DFT results

r²SCAN gives orthorhombic Ta$_{3}$N$_{5}$ (+3% [100] uniaxial strain) a computed minimum direct energy gap of 1.723 eV.